First-principles data

* cadmium titanium tin oxide (Cd2TiSnO6) in R3: HSE06 (remark: doubtful: it includes the strain energy of another functional's geometry) ΔE_mix vs. R-3 CdTiO3 and R-3 CdSnO3 26.09 meV atom⁻¹